With vdW-DF-cx, we obtain for rock-salt LaS (space group Fm-3m) a zone-center TO phonon frequency of 270 cm^-1.
With rev-vdW-DF2, we obtain for ceria (CeO2) a zone-center TO phonon frequency of 274 cm^-1. Experiment gives it a zone-centre TO phonon of 275 cm⁻¹ (F1u mode).